Calculated properties

Task: estimate the PBEsol result for NbNi2 (P63/mmc) ((0001) in-plane biaxial strain of -3%, no out-of-plane cell relaxation).
Answer: calculated E_gap 0.0 eV

Task: estimate the WC result for Nb2MoRu (P4/mmm).
Answer: calculated E_gap 0.0 eV